r²SCAN gives ordered Li2CuSb0.5As0.5 (I-42d, #122) a magnetic moment per atom of 0.00 μB per atom. HSE06 predicts that Li2AgBi (F-43m, #216) has a magnetic moment per atom of 0.00 μB per atom.